First-principles data

Cu2 Ga7 Y3 (C2/m, no. 12), neutral Cu monovacancy (V_Cu), 36-site supercell
functional: PBEsol
remark: doubtful: it relaxed to a cell whose proportions differ from the given one's by over 8%
electronic density of states near the Fermi level (within about 0.4 eV): 0.368 states/eV per atom

Cd2 Mg1 S1 Te2(010) surface (Imm2, no. 44), 6.6 Å thick
functional: PBEsol
theoretical bandgap energy: 1.85 eV

Ba1 Cu1 Ge3 (I4mm, no. 107), substitutional K impurity at the Ba site (K_Ba), 1/5 substitution
functional: PBEsol+D3(BJ)
electronic density of states near the Fermi level (within about 0.4 eV): 0.280 states/eV per atom

Fe2HfF8 (I-42m), (110) surface, 10.4 Å film
functional: HSE06
total magnetic moment per atom: 0.73 μB per atom

Ti2ZnAl3, (100) film, about 8 Å thick (on the ordered crystal's own axes)
functional: HSE06
theoretical bandgap energy: 0.00 eV

Nb4Pt (Fmmm), neutral Pt-on-Nb antisite (next to 10 Nb and 4 Pt), 35-atom cell
functional: PBEsol
electronic density of states near the Fermi level (within about 0.4 eV): 0.941 states/eV per atom

Cu4 In1 Y1 (F-43m, no. 216), substitutional Pb impurity at the In site (Pb_In), 1/8 substitution
functional: LDA
theoretical energy gap between occupied and unoccupied states: 0.000 eV

Au1 In2 Yb1(001) surface (Cmcm, no. 63), 3.8 Å thick
functional: r²SCAN
remark: doubtful
electronic density of states near the Fermi level (within about 0.2 eV): 0.967 states/eV per atom

Mg1 Mn1 Zn6(010) surface (Amm2, no. 38), 4.1 Å thick
functional: AM05
remark: doubtful: it includes the strain energy of another functional's geometry
surface energy σ: 1.84 J/m²

As3 S2 (C2/m, no. 12)
functional: rev-vdW-DF2
electronic density of states near the Fermi level (within about 0.4 eV): 0.390 states/eV per atom

Ca2 Mg1 Pt4 Si3 (P-4m2, no. 115), neutral Si-on-Pt antisite (Si_Pt) (site 2 of 3), 30-site supercell
functional: r²SCAN
mean outward NN displacement Δr around the defect: 0.022 Å
largest displacement magnitude among host-lattice atoms: 0.043 Å

In1 Ta5 (C2/m, no. 12)
functional: r2SCAN+SOC
electronic density of states near the Fermi level (within about 0.4 eV): 0.821 states/eV per atom

Pt1 Se4 Zr1 (C2/m, no. 12), isolated sheet, layer count 1
functional: PET-MAD-S 1.6+D3(BJ) (machine-learned potential)
ΔHf: -0.90 eV atom⁻¹

Ca1 Ga6 Ni3 Pd1 (Amm2, no. 38)
functional: r2SCAN+rVV10
remark: doubtful: it includes the strain energy of another functional's geometry
formation energy referenced to the P-6m2 phases of CaPd4Ga6 and CaNi4Ga6: -2.039 meV per atom

Ge1 Ta1 Ti2 (P4/mmm, no. 123)
functional: r²SCAN
ΔHf: -0.40 eV atom⁻¹

As1 Ca2 Cu2 P1(11-20) surface (P-6m2, no. 187), 8.1 Å thick
functional: r²SCAN
surface energy σ: 1.12 J/m²